Simulation summary

At the r2SCAN level, an O atom (neighbours Zn at 2.04 Å (which has 4 O), In at 2.09 Å (4 O), In at 2.21 Å (6 O), In at 2.26 Å (6 O); 3.61 Å from the defect) at an O vacancy (charge +1; the missing O was bonded to 2 In and 1 Zn; nearest metals In at 2.0 Å, Zn at 2.1 Å, In at 2.2 Å, In at 3.1 Å and In at 3.3 Å) in a-InZnO (In:Zn = 1:1) (remark: not checked against measurements; a learned potential made the glass; it may ionize in a larger cell; this form is never the stable one in HSE06) shows an isotropic hyperfine interaction constant of the ¹⁷O nucleus of -27.4 MHz, a principal value of A(¹⁷O) with the smallest magnitude of -20.2 MHz, a ¹⁷O hyperfine coupling A<sub>yy</sub> (intermediate-magnitude principal value) of -20.3 MHz and a ¹⁷O hyperfine coupling A<sub>zz</sub> (largest-magnitude principal value) of -41.6 MHz.
According to r2SCAN, an O atom (neighbours Zn at 2.06 Å (which has 4 O), Zn at 2.06 Å (4 O), In at 2.17 Å (5 O), In at 2.19 Å (5 O); 2.94 Å from the defect) at an O vacancy holding one H (charge 0; as H on metal; the missing O was bonded to 3 In and 1 Ga; nearest metals Ga at 2.2 Å, In at 2.4 Å, In at 2.5 Å, In at 2.6 Å and Zn at 3.1 Å) in amorphous In-Ga-Zn-O (In:Ga:Zn = 1:2:1) (remark: not checked against measurements; a learned potential made the glass; it may ionize in a larger cell; this form is never the stable one in HSE06) has an isotropic hyperfine interaction constant of the ¹⁷O nucleus of -105 MHz, a principal value of A(¹⁷O) with the smallest magnitude of -90.0 MHz, a ¹⁷O hyperfine coupling A<sub>yy</sub> (intermediate-magnitude principal value) of -91.0 MHz and a ¹⁷O hyperfine coupling A<sub>zz</sub> (largest-magnitude principal value) of -134 MHz.
According to HSE06 on r2SCAN geometries, an O atom (neighbours Zn at 1.97 Å (which has 4 O), Zn at 2.02 Å (5 O), In at 2.13 Å (3 O), Ga at 2.13 Å (5 O); 3.03 Å from the defect) at an O vacancy (charge +1; the missing O was bonded to 1 In, 2 Ga and 1 Zn; nearest metals In at 1.8 Å, Ga at 2.1 Å, Zn at 2.1 Å, Ga at 2.2 Å and In at 3.8 Å) in amorphous In-Ga-Zn-O (In:Ga:Zn = 3:1:2) (remark: not checked against measurements; a learned potential made the glass; it may ionize in a larger cell; this form is never the stable one in HSE06) has an isotropic hyperfine interaction constant of the ¹⁷O nucleus of -47.8 MHz, a principal value of A(¹⁷O) with the smallest magnitude of -36.8 MHz, a ¹⁷O hyperfine coupling A<sub>yy</sub> (intermediate-magnitude principal value) of -36.9 MHz and a ¹⁷O hyperfine coupling A<sub>zz</sub> (largest-magnitude principal value) of -69.6 MHz.
According to r2SCAN, an O atom (neighbours Ga at 1.85 Å (which has 4 O), Ga at 1.85 Å (3 O), Zn at 1.96 Å (4 O); 3.36 Å from the defect) at an O vacancy (charge +1; the missing O was bonded to 3 Ga; nearest metals Ga at 1.8 Å, Ga at 2.0 Å, Ga at 2.1 Å, Zn at 3.3 Å and Zn at 3.6 Å) in a-GaZnO (Ga:Zn = 1:1) (remark: not checked against measurements; a learned potential made the glass; this form is never the stable one in HSE06) has an isotropic hyperfine interaction constant of the ¹⁷O nucleus of -67.7 MHz, a principal value of A(¹⁷O) with the smallest magnitude of -54.3 MHz, a ¹⁷O hyperfine coupling A<sub>yy</sub> (intermediate-magnitude principal value) of -54.8 MHz and a ¹⁷O hyperfine coupling A<sub>zz</sub> (largest-magnitude principal value) of -94.0 MHz.
At the r2SCAN level, an O atom (neighbours Zn at 1.91 Å (which has 3 O), Zn at 2.01 Å (4 O), Zn at 2.05 Å (4 O), Zn at 2.08 Å (4 O); 3.82 Å from the defect) at an O vacancy holding one H (charge 0; as H on metal; the missing O was bonded to 5 Zn; nearest metals Zn at 2.0 Å, Zn at 2.2 Å, Zn at 2.2 Å, Zn at 2.4 Å and Zn at 2.4 Å) in a-GaZnO (Ga:Zn = 1:5) (remark: not checked against measurements; a learned potential made the glass; it may ionize in a larger cell; this form is never the stable one in HSE06) shows an isotropic hyperfine interaction constant of the ¹⁷O nucleus of -48.1 MHz, a principal value of A(¹⁷O) with the smallest magnitude of -37.8 MHz, a ¹⁷O hyperfine coupling A<sub>yy</sub> (intermediate-magnitude principal value) of -38.1 MHz and a ¹⁷O hyperfine coupling A<sub>zz</sub> (largest-magnitude principal value) of -68.4 MHz.
According to r2SCAN, an O atom (neighbours Zn at 1.94 Å (which has 4 O), Zn at 2.00 Å (4 O), Zn at 2.02 Å (4 O), Zn at 2.15 Å (5 O); 2.38 Å from the defect) with the most spin in its sphere at interstitial H (charge 0; as H on metal; nearest metals Zn at 1.7 Å, Zn at 1.7 Å, Zn at 2.6 Å, Zn at 3.3 Å and Ga at 3.4 Å) in amorphous In-Ga-Zn-O (In:Ga:Zn = 1:3:6) (remark: a learned potential made the glass; the structure isn't a minimum in HSE06; this form is never the stable one in HSE06) has an isotropic hyperfine interaction constant of the ¹⁷O nucleus of -41.0 MHz, a principal value of A(¹⁷O) with the smallest magnitude of 6.0 MHz, a ¹⁷O hyperfine coupling A<sub>yy</sub> (intermediate-magnitude principal value) of 6.0 MHz and a ¹⁷O hyperfine coupling A<sub>zz</sub> (largest-magnitude principal value) of -136 MHz.
At the HSE06 on r2SCAN geometries level, an O atom (neighbours Zn at 1.94 Å (which has 4 O), Zn at 1.96 Å (3 O), In at 2.20 Å (5 O), Zn at 2.21 Å (5 O); 2.81 Å from the defect) at an O vacancy (charge +1; the missing O was bonded to 1 In and 3 Zn; nearest metals Zn at 1.9 Å, Zn at 2.0 Å, Zn at 2.1 Å, In at 2.2 Å and Zn at 3.1 Å) in a-InZnO (In:Zn = 1:3) (remark: not checked against measurements; a learned potential made the glass; it may ionize in a larger cell; this form is never the stable one in HSE06) shows an isotropic hyperfine interaction constant of the ¹⁷O nucleus of -48.3 MHz, a principal value of A(¹⁷O) with the smallest magnitude of -38.1 MHz, a ¹⁷O hyperfine coupling A<sub>yy</sub> (intermediate-magnitude principal value) of -38.4 MHz and a ¹⁷O hyperfine coupling A<sub>zz</sub> (largest-magnitude principal value) of -68.2 MHz.
According to HSE06 on r2SCAN geometries, an O atom (neighbours Ga at 1.95 Å (which has 5 O), In at 2.03 Å (3 O), In at 2.17 Å (5 O); 2.75 Å from the defect) at an O vacancy (charge +1; the missing O was bonded to 1 In and 2 Ga; nearest metals In at 1.5 Å, Ga at 1.8 Å, Ga at 3.5 Å, Ga at 3.5 Å and In at 3.5 Å) in a-InGaO (In:Ga = 1:1) (remark: not checked against measurements; a learned potential made the glass; this form is never the stable one in HSE06) has an isotropic hyperfine interaction constant of the ¹⁷O nucleus of -27.2 MHz, a principal value of A(¹⁷O) with the smallest magnitude of -16.1 MHz, a ¹⁷O hyperfine coupling A<sub>yy</sub> (intermediate-magnitude principal value) of -17.0 MHz and a ¹⁷O hyperfine coupling A<sub>zz</sub> (largest-magnitude principal value) of -48.4 MHz.